Simulation summary

Calculations on the rhombohedral Sr2F3Cl (11-20) surface (R3m) (6.3 Å thin film) with PBE yield an ionization potential of 6.13 eV.

With HSE06@PBE, we obtain for the beta-Si3N4 (0001) surface (7.3 Å thin film) an ionization potential of 6.68 eV.

Calculations on the cubic CoSbS (001) surface (P213) (5.8 Å thin film) with PBE yield an ionization potential of 4.44 eV.

With r2SCAN+rVV10, we obtain for an atomically thin sheet of rhombohedral ScCl3 (R-3) (4-layer slab) an ionization potential of 8.44 eV.